- Sr(HCO2)(OH) (No. 2): r2SCAN volume per atom 14 Å³ per atom